Simulation summary

crystal	symmetry	functional	remark	result
Tl4NdTe5	R-3m	r²SCAN	4f moments left out	magnetic moment per atom 0.00 Bohr magnetons per atom
CsGeBr2Cl	Cm	rev-vdW-DF2	-	magnetic moment per atom 0.00 Bohr magnetons per atom
Li2SnN2	P-3m1	HSE	-	calculated bandgap energy 3.24 eV
LuNpN2	P4/nmm	r²SCAN	-	formation energy -1.79 eV per atom
Bi4Ti3O12	Fmm2	r2SCAN+rVV10	-	calculated minimum vertical gap between the valence and conduction bands 3.41 eV
PH2F3	Cm	r2SCAN+D4	-	magnetic moment per atom 0.00 Bohr magnetons per atom
Li2ZnTiO4	P4/nmm	r²SCAN	-	magnetic moment per atom 0.00 Bohr magnetons per atom
Cs2AgAuF8	Fmmm	r²SCAN	-	formation energy -1.93 eV per atom